formula  space group  method  remark  result
CrSe3Y  Pnma, #62  r²SCAN  -  single-crystal elastic constant C44 37.3 GPa; single-crystal elastic constant C55 39.4 GPa; single-crystal elastic constant C66 55.7 GPa
FInN  C2/m, #12  r²SCAN+rVV10  elastically unstable  single-crystal elastic constant C46 0.6 GPa
Nb5Pt4Zn  P4/mmm, #123  r²SCAN  -  single-crystal elastic constant C11 427 GPa; single-crystal elastic constant C12 89.9 GPa; single-crystal elastic constant C13 153 GPa; single-crystal elastic constant C33 373 GPa; single-crystal elastic constant C44 151 GPa; single-crystal elastic constant C66 51.4 GPa
CaCu2Ga2  I4/mmm, #139  r²SCAN  -  single-crystal elastic constant C11 131 GPa; single-crystal elastic constant C12 32.4 GPa; single-crystal elastic constant C13 66.5 GPa; single-crystal elastic constant C33 111 GPa; single-crystal elastic constant C44 39.2 GPa; single-crystal elastic constant C66 27.9 GPa
C40 vanadium digermanide  P6422, #181  r²SCAN  -  single-crystal elastic constant C11 283 GPa; single-crystal elastic constant C12 58.6 GPa; single-crystal elastic constant C13 69.5 GPa; single-crystal elastic constant C33 347 GPa; single-crystal elastic constant C44 111 GPa
CaLaSb  I4/mmm  r²SCAN+rVV10  -  single-crystal elastic constant C11 84.5 GPa; single-crystal elastic constant C12 37.9 GPa; single-crystal elastic constant C13 23.9 GPa; single-crystal elastic constant C33 122 GPa; single-crystal elastic constant C44 26.2 GPa; single-crystal elastic constant C66 52.9 GPa
Tl2Co(H2P2O7)2·2H2O  P-1, #2  r²SCAN+U  -  single-crystal elastic constant C44 10.2 GPa; single-crystal elastic constant C55 6.1 GPa; single-crystal elastic constant C66 7.6 GPa; single-crystal elastic constant C14 -0.2 GPa; single-crystal elastic constant C15 1.9 GPa; single-crystal elastic constant C16 7.3 GPa
Pt2Rh  Immm, #71  r²SCAN  -  single-crystal elastic constant C11 404 GPa; single-crystal elastic constant C12 201 GPa; single-crystal elastic constant C13 139 GPa; single-crystal elastic constant C22 331 GPa; single-crystal elastic constant C23 199 GPa; single-crystal elastic constant C33 400 GPa
Bi6O15P2Zn  C2, #5  r²SCAN  -  single-crystal elastic constant C44 19.9 GPa; single-crystal elastic constant C55 37.0 GPa; single-crystal elastic constant C66 16.3 GPa; single-crystal elastic constant C15 -0.3 GPa; single-crystal elastic constant C25 -0.1 GPa; single-crystal elastic constant C35 -4.0 GPa
Y4AlSeS2  P2/m  r²SCAN  -  single-crystal elastic constant C46 25.2 GPa
Ca3La2Ru2  C2/m  r²SCAN  -  single-crystal elastic constant C11 40.1 GPa; single-crystal elastic constant C12 23.2 GPa; single-crystal elastic constant C13 15.8 GPa; single-crystal elastic constant C22 71.9 GPa; single-crystal elastic constant C23 21.7 GPa; single-crystal elastic constant C33 53.7 GPa
Mg2N3Nb  C2/c, #15  r²SCAN  -  single-crystal elastic constant C46 -31.7 GPa
CaSn  Cmcm  r²SCAN  -  single-crystal elastic constant C11 78.3 GPa; single-crystal elastic constant C12 19.5 GPa; single-crystal elastic constant C13 22.3 GPa; single-crystal elastic constant C22 81.8 GPa; single-crystal elastic constant C23 24.2 GPa; single-crystal elastic constant C33 84.7 GPa
La4NiRh  P21/m, #11  r²SCAN  -  single-crystal elastic constant C46 -5.3 GPa
Bi5Cu4S10  C2/m, #12  r²SCAN  -  single-crystal elastic constant C44 19.0 GPa; single-crystal elastic constant C55 26.5 GPa; single-crystal elastic constant C66 13.9 GPa; single-crystal elastic constant C15 -2.9 GPa; single-crystal elastic constant C25 -3.1 GPa; single-crystal elastic constant C35 -4.5 GPa
I8K6Sn  Fm-3m, #225  r²SCAN+rVV10  -  single-crystal elastic constant C11 29.1 GPa; single-crystal elastic constant C12 3.3 GPa; single-crystal elastic constant C44 3.6 GPa
CuMgTiZn  F-43m, #216  r²SCAN  -  single-crystal elastic constant C11 142 GPa; single-crystal elastic constant C12 83.2 GPa; single-crystal elastic constant C44 88.4 GPa
Cu3Si  Pmmm  r²SCAN  -  single-crystal elastic constant C44 68.8 GPa; single-crystal elastic constant C55 14.3 GPa; single-crystal elastic constant C66 30.4 GPa
NaMg2(SO3)2(OH)·H2O  P-1, #2  r²SCAN+rVV10  -  single-crystal elastic constant C45 2.0 GPa; single-crystal elastic constant C46 2.0 GPa; single-crystal elastic constant C56 -10.5 GPa
AuPtYZn  R3m, #160  r²SCAN  -  single-crystal elastic constant C11 177 GPa; single-crystal elastic constant C12 103 GPa; single-crystal elastic constant C13 79.0 GPa; single-crystal elastic constant C33 114 GPa; single-crystal elastic constant C44 35.8 GPa; single-crystal elastic constant C14 9.0 GPa
Ag5Pd  Cmmm, #65  r²SCAN  -  single-crystal elastic constant C44 51.1 GPa; single-crystal elastic constant C55 49.2 GPa; single-crystal elastic constant C66 53.6 GPa
SrRhGa4Ge2  P4/mmm  r²SCAN  -  single-crystal elastic constant C11 118 GPa; single-crystal elastic constant C12 54.6 GPa; single-crystal elastic constant C13 64.8 GPa; single-crystal elastic constant C33 114 GPa; single-crystal elastic constant C44 15.6 GPa; single-crystal elastic constant C66 33.1 GPa
FeMn3Zr2  C2, #5  r²SCAN  -  single-crystal elastic constant C44 51.6 GPa; single-crystal elastic constant C55 70.3 GPa; single-crystal elastic constant C66 60.5 GPa; single-crystal elastic constant C15 -5.4 GPa; single-crystal elastic constant C25 4.8 GPa; single-crystal elastic constant C35 -8.8 GPa
KAuCl4 (potassium tetrachloroaurate)  P21/c, #14  r²SCAN+rVV10  -  single-crystal elastic constant C11 21.4 GPa; single-crystal elastic constant C12 13.6 GPa; single-crystal elastic constant C13 9.4 GPa; single-crystal elastic constant C22 26.1 GPa; single-crystal elastic constant C23 9.0 GPa; single-crystal elastic constant C33 34.2 GPa